Compound	Space group	Case	Method	Result
tetragonal InH2F	P4/mmm	-1% biaxial strain in the (001) plane	rSCAN	average DOS within approximately ±0.2 eV of the Fermi level 0.057 states/eV per atom
orthorhombic Ag-In-Sn compound Ag6InSn	Pmm2	+1% biaxial strain in the (100) plane	LDA	average DOS within approximately ±0.2 eV of the Fermi level 0.309 states/eV per atom; E(ε) − E(0) 1.743 meV/atom; half-trace of the in-plane stress tensor (compression negative) 1.497 GPa